With HSE06, we obtain for Mo on Ga's site in zinc-blende GaP (space group F-43m) (in its lowest form at each charge) (remark: not checked against measurements) a principal value of the isotropic elastic dipole tensor, P, for q = -1 and E_F = E_VBM (positive = expansive) of 0.4 eV.

With G0W0@ωB97X-D3(BJ)//ωB97X-D3(BJ), we obtain for gaseous RuH(CO)2 (name: dicarbonylhydridoruthenium) (remark: not checked against measurements) a binding energy of occupied level 13 counted down from the HOMO, degenerate levels counted once of 34.6 eV.